compound	system	method	remark	result
MoCl5* → MoCl4* + Cl* on Mo(110) already carrying 3.6 × 10¹⁴ CH3/cm²	periodic surface cell of 1.12 square nanometres	rev-vdW-DF2	the saddle has no imaginary mode on a rigid slab; the layer rearranges into a higher form than its reference, and a lower one may exist	Mo-Cl separation at the saddle point for the dissociating bond 3.83 Å; q_Bader(ads) at the TS -1.81 e; zero-point energy contribution to the forward activation barrier -0.01 eV
*MoO2Cl → *MoO2 + *Cl on t-MoSi2(112) (tetragonal phase, Si-terminated)	-	rev-vdW-DF2	the surface itself rearranges	Mo-Cl separation at the saddle point for the dissociating bond 2.77 Å; magnitude of the TS imaginary frequency with the slab atoms held fixed 100 cm^-1; q_Bader(ads) at the TS -1.99 e; zero-point energy contribution to the forward activation barrier -0.01 eV
formation of Mo(NH2)* and HCl* from Mo(NH2)Cl* and H* on the (001) facet of β-Mo2N terminated by both molybdenum and nitrogen	-	rev-vdW-DF2	the saddle is only one stage's, and another may be higher; DFT didn't follow the whole path	Mo-Cl separation at the saddle point for the dissociating bond 2.37 Å; r(Cl···H) of the newly forming bond in the transition structure 1.49 Å; magnitude of the TS imaginary frequency with the slab atoms held fixed 624 cm^-1; q_Bader(ads) at the TS -0.30 e; zero-point energy contribution to the forward activation barrier -0.05 eV